Tl$_{3}$VSe$_{4}$ (space group I$\bar{4}$3m) was studied in DFT-HSE06, where its cell volume per atom equals 30.5 A^3/atom.
MgZrO$_{3}$ (space group R$\bar{3}$c) was studied in TM, where its cell volume per atom equals 12.1 A^3/atom.
Within PET-OMat-S (machine-learned potential), ZrNiGe half-Heusler is found to have a lowest zone-centre optic mode frequency (negative when imaginary) of 209.5 1/cm, a mean phonon thermal conductivity κ$_{ph}$ at a temperature of 300 K of 18.29 W m⁻¹ K⁻¹ and a κ$_{l}$,avg (300 K, no isotope scattering) of 21.10 W m⁻¹ K⁻¹.
NiAl (space group Pmmn) was studied in v2-sregTM, where its electronic density of states near the Fermi level (within about 0.2 eV) equals 0.591 states/eV per atom and its mean magnitude of the group velocity on the Fermi surface equals 4.737 10⁵ m/s.
Within PBEsol+U, TiGeO$_{4}$ (space group F$\bar{4}$3m) (remark: doubtful: the cell and its end members may not have kept one structure) is found to have a formation energy referenced to the Fd$\bar{3}$m phases of TiO$_{2}$ and GeO$_{2}$ of -57.70 meV per atom.
Within PET-MAD-S 1.6 (machine-learned potential), Fr2NaGaCl5F (space group I4mm) (+1.8% shear strain between [110] and [001]) is found to have an E(ε) − E(0) of 0.323 meV per atom and a τ$_{shear}$ of 0.276 GPa.
Within DFT-r2SCAN, shcherbinaite (V$_{2}$O$_{5}$) (+1% biaxial strain in the (001) plane, other dimensions held) is found to have an E(ε) − E(0) of 2.765 meV per atom and an average in-plane stress (tensile positive) of 3.428 GPa.
Cd$_{6}$ZnTe$_{7}$ (space group R3m) was studied in DFT-HSE06, where its calculated band gap equals 1.51 eV.
Within r2SCAN+D3(BJ), MgCd$_{2}$ZnSe$_{4}$ (space group R3m) is found to have a lowest zone-centre optic mode frequency (negative when imaginary) of 27.06 1/cm, a direction-averaged optical dielectric constant of 5.864 and a polarization-averaged long-wavelength refractive index of 2.422.
BaCaAuP (space group F$\bar{4}$3m) was studied in DFT-PBEsol (remark: doubtful), where its static dielectric constant κ equals 46.0.
Ag4IClBr2 (space group I-4) was studied in DFT (LDA), where its E$_{form}$ equals -0.43 eV per atom.
Within DFT-PBEsol, AcCuTeO$_{6}$ (space group P312) (+2.4% shear strain between [11-20] and [0001]) is found to have a maximum spin magnetic moment on a single atom of 0.930 μB, an E(ε) − E(0) of 1.460 meV per atom and a τ$_{shear}$ of 1.427 GPa.
Within DFT-r2SCAN, AgTlS (space group Pnma) is found to have a B$_{0}$ of 34 GPa.
Sc2InGaN4 (space group P3m1) (+1.6% uniaxial strain along [0001]) was studied in DFT-PBEsol, where its E(ε) − E(0) equals 0.926 meV per atom and its uniaxial stress (tension positive) equals 1.571 GPa.
CsNaOsO$_{4}$ (space group I$\bar{4}$) was studied in DFT-HSE06, where its calculated band gap equals 2.53 eV.
Within HISS+SOC, BeZnI$_{3}$Br (space group P1) is found to have a calculated band gap of 4.70 eV.
Within DFT-r2SCAN, Sr$_{4}$Sc$_{4}$In$_{3}$Ga (space group I4mm) (-1% uniaxial strain along [110]) is found to have a lowest zone-centre optic mode frequency (negative when imaginary) of 62.37 1/cm.
CaAl$_{2}$P$_{2}$ (space group R$\bar{3}$m) was studied in SevenNet-0 (machine-learned potential), where its B$_{0}$ equals 75 GPa.
Within PBEsol+SOC, Sc$_{2}$AgGa$_{3}$ (space group P3m1) is found to have a calculated band gap of 0.00 eV.
Within DFT (LDA), Ni$_{2}$Ag$_{3}$ (space group R$\bar{3}$m) (remark: doubtful) is found to have a maximum spin magnetic moment on a single atom of 0.232 μB.
Within PET-OMAD-S (machine-learned potential), Sn$_{7}$S$_{2}$Se$_{2}$Te$_{3}$ (space group C2/m) is found to have an E$_{form}$ of -0.37 eV per atom.
Within PET-OMat-S (machine-learned potential), Mg$_{2}$Zn$_{3}$CdS$_{2}$Se$_{4}$ (space group P1) (-1.5% biaxial strain in the (100) plane) is found to have an E(ε) − E(0) of 3.552 meV per atom and an average in-plane stress (tensile positive) of -1.561 GPa.
GdAuF$_{6}$ (space group R$\bar{3}$) was studied in DFT-HSE06, where its E$_{form}$ equals -2.49 eV per atom.
ordered Ti$_{0.5}$Hf$_{0.5}$Cr$_{2}$ (space group F$\bar{4}$3m) was studied in DFT (LDA), where its electronic density of states near the Fermi level (within about 0.2 eV) equals 0.574 states/eV per atom.